a free-standing (100) film of 5 cation layers cut from α-PbO2-type (Pbcn) TiO2 (indexed on a 4.5 × 5.5 × 4.9 Å cell, bare) was studied in r²SCAN+rVV10 (remark: not checked against measurements; these methods wrongly put other TiO2 phases below rutile), where its E − E_bulk(rutile, P42/mnm) equals 550.6 meV per cation and its energy of the parent bulk crystal relative to bulk rutile (P42/mnm) equals -26.6 meV per cation.